According to r2SCAN ΔSCF on r2SCAN+rVV10 geometries, an O atom (bonded to C, and to Hf of the surface) of intact adsorbed CoCp(CO)2 on pristine monoclinic HfO2(001) (coverage 0.95 per nm²) (remark: not checked against measurements; the surface is metastable, as it has a lower form; a bond of the surface opens) has an initial-state part of the O 1s shift (relative to O bonded to C in gaseous CoCp(CO)2) of -0.55 eV.
According to rev-vdW-DF2, SiH3N(CH3)2 adsorbed on Ni/Si-terminated NiSi(010) (axes b < a < c) (remark: this method missed its lab check on binding energies; some starts fell apart, so it may be short-lived) has a harmonic free energy of adsorption at 10 Pa and 200 °C of -0.27 eV, a harmonic free energy of adsorption at 10 Pa and 300 °C of 0.03 eV and a harmonic free energy of adsorption at 10 Pa and 400 °C of 0.33 eV.
According to BEEF-vdW on rev-vdW-DF2 geometries, an ordered monolayer of the thiol C12H23F3S (R-SH → RS* + ½ H2, R = 12,12,12-trifluorododecyl) on adsorbate-free Ir(111) surface (4.49 molecules per nm², 2 per cell) (remark: this kind of calculation missed its lab check; such changes were mostly too negative) has a ΔWF upon coating of -0.11 eV.
According to r²SCAN, vacancy-compensated Ho-doped Pca2₁ HfO2, Ho on 12.5% of cation sites and vacancies on 3.12% of O sites (stress-free, one quasi-random Hf28Ho4O62 cell, uniform polarization reversal with the polar and spacer layers swapping roles) (remark: not checked against measurements) has a polarization reversal barrier of 49.7 meV per formula unit, an energy of the polarization-reversed state with respect to the starting state, for a fixed dopant arrangement of 39.7 meV per formula unit and a c-axis spontaneous polarization, half the polarization change on switching of 41.7 μC/cm².
According to harmonic transition-state theory on RPBE//rev-vdW-DF2, the surface reaction NH3* → NH2* + H* over Mo(110) in the presence of 2.3 adsorbed acac groups per nm² (1.75 nm² cell, acac: acetylacetonate) (remark: the layer has a lower arrangement that the search missed) has a log10 of the forward rate coefficient in s⁻¹ at 200 °C of 4.8, a log10 of the forward rate coefficient in s⁻¹ at 300 °C of 6.2 and a log10 of the forward rate coefficient in s⁻¹ at 400 °C of 7.2.
According to GGA-PBEsol, the band of the Si-H stretch of SiH bonded to three Si (one mode per cell) beside the reacting site before the step SbH3(g) → SbH2* + H* (at two bonded surface atoms (bare Si and bare Si)) on Si(110) covered with hydrogen except at the reacting site (1.3 nm² cell) (remark: not checked against measurements; rough, from few k-points) has an integrated IR absorption intensity per cell, summed over both in-plane polarisations of 68 km/mol.
According to HSE06, the tantalum interstitial (Ta_i) in antimonselite (antimony triselenide) (remark: the guest may have taken a host atom's site; this charge state isn't settled) has a d_min(Ta–Se), q = +2 of 2.42 Å.
At the r2SCAN+rVV10 level, the reaction Fe(CH3)2* + F* + Al(CH3)3(g) → Fe(CH3)3* + AlF(CH3)2(g) at a top Fe atom (originally bonded to 5 F) on FeF3(01-12) at its fivefold site (1.33 nm² cell) (remark: not checked against measurements; a state may be metastable; its electronic state is in doubt) shows a reaction energy ΔE for taking up the ligand of -0.06 eV.
At the r2SCAN+rVV10 level, the reaction Zr-O + H2 → Zr-H + H-O of one molecule with one Zr-O bond in a-Zr2Al2O7 (at one 2.21 Å bond picked as typical, with the attacked Zr bonded to 7 O, and the leaving O to 2 Al and 1 Zr at angles of 97° and 139° to the bond) (remark: this method missed its lab check on reaction energies; a learned potential made the glass; other bonds change too; the search is unsure in glasses with a metal; the attacked bond doesn't fully break) shows a ΔG_rxn (25 °C, each gas at 1 bar) of 2.59 eV, a ΔG_rxn (400 °C, each gas at 1 bar) of 3.11 eV and a ΔG_rxn (900 °C, each gas at 1 bar) of 3.80 eV.
According to HISS, a dangling bond on an As atom back-bonded to one As, one Ga and one In, near the interface between Al2O3 and In0.5Ga0.5As(001) terminated by As (1.4 Å into the In0.5Ga0.5As from interface 2, the lower As-terminated (001) face of In0.5Ga0.5As against Al2O3, total charge 0, reaction: among the atoms of As-H + HCl, a step that breaks As-H, As-H and Ga-As and forms As-As and H-H) (remark: one path at one site in one model; not checked against measurements) has a reaction energy ΔEr (EFS − EIS) of 1.26 eV.
According to rev-vdW-DF2, SiH3* on Si-terminated RhSi(011) (MnP prototype, b < a < c) at a preadsorbed Si coverage of 15.2 nm⁻² (1.58 nm² cell) has a net Bader charge of the adsorbate of 0.09 e, a Δφ on adsorption of -0.02 eV and an ω_max of the adsorbate (harmonic) of 2151 cm^-1.
At the harmonic transition-state theory on RPBE//rev-vdW-DF2 level, HI* → H* + I* on Si-terminated tetragonal WSi2(112) with 4.8 preadsorbed Cl atoms per nm² (1.24 nm² cell) (remark: the surface itself rearranges; the layer rearranges into a higher form than its reference, and a lower one may exist) shows a log10 of the reverse rate constant in s⁻¹ at 300 °C, per site at unit coverages of 2.9.
At the PBEsol at r2SCAN's lattice level, a carbon–yttrium defect pair (C_O–Y_Zr) in monoclinic zirconium dioxide (P21/c) (charge 0, at a 3-fold site of O, C1 symmetry, local vibrational mode: the only one, mainly a stretch of O-C) (remark: its lab check passed, but had no case like this) shows a vibrational frequency in the harmonic approximation of 931 cm^-1.
According to r2SCAN with semicore states, an O atom (bonded to 2 In and 2 Zn at 1.97 to 2.15 Å) in amorphous InGaZnO_x (In/Ga/Zn molar ratio 2/1/3) (defect-free, quenched sample 7) (remark: such values missed their lab check; a learned potential made the glass) has a ¹⁷O quadrupole coupling C_Q (eQV_zz/h) of 2.02 MHz.
At the optB88-vdW//rev-vdW-DF2 level, the reaction CO* → C* + O* on Si-terminated TaSi2(10-12) precovered with 5.9 O per nm² (1.53 nm² cell) (remark: the same calculation in rev-vdW-DF2 missed its lab check on clean surfaces' barriers; the barrier may be too high, as the path starts above the reactants' lowest state; the surface itself rearranges; any barrier to entering the layer is left out) shows an energy of the activated complex relative to the reactant in the gas phase of -0.08 eV.
At the r2SCAN+rVV10 level, the band of the skeletal bend at N bonded to two C and Si (mixed with the torsion of CH3 bonded to C; skeletal bend at CH2 bonded to C and N; the lower in wavenumber of 2 such; one mode per cell) at the reacting site before the step O-H* + O-SiH2(NEt2)* → (O)2SiH2* + HNEt2 (earlier: SiH2(NEt2)2 binds at O-H and loses NEt2 as HNEt2) on amorphous InGaZnO4 with 6.9 OH per nm² (1.2 nm² cell) (remark: one small patch, and a learned potential made the glass) shows a relative contribution of the named vibration to the band of 29 %.
At the GGA-PBEsol level, the surface step with line direction [011] on the (100) plane of cobalt (Fm-3m) (unreconstructed, one layer high, from the vicinal (7 -1 1) surface with terraces 8.6 Å wide) (remark: the same calculation in r2SCAN+rVV10 missed its lab check) shows an E_step per period along the step of 211 meV and a ledge energy per unit length of 86.1 meV/Å.
At the r²SCAN level, a Ga atom (with a share of the trapped electrons; neighbours O at 1.85, 1.87 and 2.06 Å; nearest metal Ga at 2.47 Å; 1.79 Å from the defect) at an O vacancy holding one H (charge -1; as H on metal; the missing O was bonded to 1 In, 2 Ga and 1 Zn; nearest metals Ga at 1.6 Å, Ga at 1.8 Å, Zn at 2.5 Å, In at 2.8 Å and Ga at 3.3 Å) in amorphous InGaZnO_x (In/Ga/Zn molar ratio 2/3/1) (remark: not checked against measurements; a learned potential made the glass; metals trap two of the electrons, and in HSE06 such forms are almost never as stable as charge +1; without the cell's charged background, about 0.2 eV higher per unit of positive charge; with the core hole its sign may differ) shows an initial-state Ga 1s binding energy relative to the average for gallium in the defect-free film of 0.08 eV and a ΔEB(Ga 1s, initial state) with respect to the same site in the defect-free cell of 0.07 eV.
At the DD-r2SCAN level, vanadium (V, which isn't a vacancy) on Mg's site in MgO (Fm-3m) (net spin 1 μB at charge +2 and 2 μB at charge +1) (remark: such values missed their lab check) shows an Eem for electron capture at q = +2 (vertical, if radiative) of 4.83 eV, a vertical defect-to-conduction-band transition energy, initial charge +1 of 7.59 eV, an Eem for hole capture at q = +1 (vertical, if radiative) of 1.03 eV and a vertical absorption energy for exciting a valence band electron to the defect at charge +2 of 3.80 eV.
At the GGA-PBEsol level, vacancy-compensated La-doped Pca2₁ ZrO2, La on 6.25% of cation sites and vacancies on 1.56% of O sites ((111) film at 0% biaxial strain, one quasi-random Zr30La2O63 cell, uniform polarization reversal through the tetragonal structure) (remark: the same calculation in r2SCAN+rVV10 missed its lab check; real films switch at far lower fields) shows a theoretical intrinsic coercivity from the steepest slope of the polarization-reversal path, forward of 8.8 MV/cm and a homogeneous-switching coercive field from the path's steepest slope, backward of 3.4 MV/cm.
According to PBE0-D3(BJ)//ωB97X-D3(BJ), a ligand-exchange intermediate for SnH2Cl2(g) + AlH3(g) → SnH3Cl(g) + AlH2Cl(g) (singlet, with both the old and the new bonds) (remark: not checked against measurements) has a relative enthalpy ΔH at 298 K (isolated reactants taken as zero) of -66.2 kJ mol⁻¹.
At the PBEsol on r2SCAN geometries level, antimony diffusion via vacancies in titanium disilicide (Fddd) (on Si's site, paired with a vacancy of Si, axes a < b < c) (remark: not checked against measurements; activation energies built on it missed their lab check) shows a barrier to migration parallel to the (001) plane of 1.05 eV, an upper limit on the migration energy for diffusion in all three dimensions of 1.12 eV and a highest saddle-point energy for solute jumps, relative to the most stable solute–vacancy pair of 0.84 eV.
At the r²SCAN level, a Zn atom (bonded to 4 O; 3.85 Å from the defect) at an O vacancy with one H 3.9 Å away (charge -1; as H on metal; the missing O was bonded to 4 Zn; the metals nearest to the vacant site are Zn at 1.6 Å, Zn at 1.8 Å, Zn at 1.9 Å, Zn at 2.1 Å and Zn at 2.9 Å) in a-GaZnO (Ga:Zn = 1:2) (remark: not checked against measurements; a learned potential made the glass; it may ionize in a larger cell; metals trap two of the electrons, and in HSE06 such forms are almost never as stable as charge +1; without the cell's charged background, about 0.2 eV higher per unit of positive charge; with the core hole its sign may differ) shows an initial-state Zn 1s binding energy relative to the average for zinc in the defect-free film of -0.04 eV and a ΔEB(Zn 1s, initial state) with respect to the same site in the defect-free cell of 0.16 eV.
According to harmonic transition-state theory on rev-vdW-DF2, AlH2(Me-amd)* decomposition to AlH2* and Me-amd* over Al/Ru-terminated RuAl(110) (Me-amd: N,N'-dimethylacetamidinate) (remark: this method missed its lab check on barriers; only an estimate, as no saddle converged; further bonds break past the saddle) has a log10 of the forward rate coefficient in s⁻¹ at 200 °C of -6.1, a log10 of the forward rate coefficient in s⁻¹ at 300 °C of -3.4, a log10 of the forward rate coefficient in s⁻¹ at 400 °C of -1.4, a log10 of the reverse rate constant in s⁻¹ at 300 °C, per site at unit coverages of 5.5 and a log10 of the reaction probability per incident gas molecule at 300 °C of 0.0.